Simulation summary

trigonal Rb2InRhO4 [P-3m1] by r2SCAN → distance between the nearest rhodium and oxygen atoms 2.11 angstrom, distance between the nearest indium and oxygen atoms 2.21 angstrom, distance between the nearest rubidium and oxygen atoms 2.77 angstrom
cubic HfCo4Zn [F-43m] by r2SCAN → distance between nearest cobalt atoms 2.38 angstrom, distance between the nearest cobalt and zinc atoms 2.80 angstrom, distance between the nearest hafnium and cobalt atoms 2.80 angstrom